{"formula": "Ta₃VB₄", "sg": "Cm", "xc": "PET-MAD-S 1.6 (machine-learned potential)", "volume per atom [Å^3/atom]": 11}
{"formula": "Sc5Co4Sn", "sg": "P4/mmm", "xc": "MACE-MPA-0 (machine-learned potential)", "volume per atom [Å^3/atom]": 17}